Calculated properties

We ran r²SCAN on ScO (R-3m) and found that its formation energy is -3.13 eV per atom. We ran r²SCAN+rVV10 on the Pt4Rh3Cr2 (001) surface (C2/m) (7.6 Å thick film) (remark: not the ground state; doubtful) and found that its calculated band gap is 0.00 eV. We ran BEEF-vdW on the point defect Ni_Cu in spinel GeCu2O4 (I41/amd) (substitution level 1/8) (remark: not the ground state; doubtful: the moment doesn't fit the electron count, so bands are partly filled on this k-mesh) and found that its net spin moment of the cell is 7.677 μB and its largest spin moment on one atom is 1.479 μB. When the point defect Bi_S (site 1 of 4) in ZnCdSSe (Pm) (dopant: Bi, 12.5%) is calculated with r²SCAN, the lattice constant a is 7.062 Å, the lattice constant b is 4.070 Å, the lattice constant c is 13.70 Å, the mean distance from the doped site to its 4 nearest neighbours is 2.730 Å and the change in volume per atom is 2.614 %.